Simulation summary

orthorhombic PtCaGe₂(105) surface (space group Immm)
functional: DFT (r2SCAN)
surface energy σ: 0.89 J/m2

Ti4O5 (space group I4/m)
functional: r2SCAN+U
bulk elastic modulus: 180 GPa

monoclinic Li₂TeS₃ (space group P2₁/c)
functional: r2SCAN+rVV10
mean atomic volume: 20.1 A^3/atom

monoclinic Ti₃PbO₇(011) surface (space group P2₁/m)
functional: DFT (r2SCAN)
surface energy σ: 0.70 J/m2

orthorhombic Mn₈Si₂B₃ (space group Pmmn)
functional: DFT (r2SCAN)
calculated density: 6.23 g/cc
energy above the lowest-energy combination of other phases: 65 meV per atom
cohesive energy Ec: 4.45 eV per atom
density of states at the Fermi level: 0.37 per eV per atom

tetragonal FeMo₂B₂ (space group P4/mbm)
functional: DFT (r2SCAN)
magnetization μ_0M (r2SCAN): 0.00 T

zincblende GeSi (space group F-43m)
functional: DFT (r2SCAN)
ion-clamped dielectric constant (r²SCAN): 12.87

hexagonal ScRbO₂ (space group P6₃/mmc)
functional: DFT (r2SCAN)
E_form: -2.94 eV per atom

Zr3Co (space group Cmcm), (041) surface
functional: DFT (r2SCAN)
surface energy σ: 1.74 J/m2

monoclinic Cd₂Si₂As₃P (space group C2)
functional: hybrid DFT (HSE06)
calculated smallest direct band-gap energy Eg,dir: 1.73 eV
calculated density: 4.79 g/cc
energy above the lowest-energy combination of other phases: 3 meV per atom

hexagonal Co₃Mn₂Si(21-30) surface (space group P6₃/mmc)
functional: DFT (r2SCAN)
electron work function: 3.97 eV

orthorhombic Ti₂ZrN (space group Cmmm)
functional: DFT (r2SCAN)
calculated density: 5.51 g/cc
energy above the lowest-energy combination of other phases: -13 meV per atom
cohesive energy Ec: 6.07 eV per atom
density of states at the Fermi level: 0.37 per eV per atom

cubic Ta₂ZnN₄(310) surface (space group Fd-3m)
functional: DFT (r2SCAN)
surface energy σ: 1.76 J/m2

hexagonal FeTiSi (space group P-62m)
functional: DFT (r2SCAN)
maximum local magnetic moment: 2.00 μ_B
saturation magnetization: 0.00 T
magnitude of the spin polarisation P at the Fermi energy: 0.00 %

orthorhombic Fe₄Bi₂O₉ (space group Pbam)
functional: hybrid DFT (HSE06)
calculated bandgap: 3.60 eV
observed: band gap = 2.1 eV (approximate value)

alpha-Si₃N₄(0001) surface (space group P31c)
functional: DFT (r2SCAN)
surface energy σ: 2.76 J/m2
observed: Si3N4 (phase not stated): mean surface energy = 1.8 J/m² (powder, clean, not oxidised)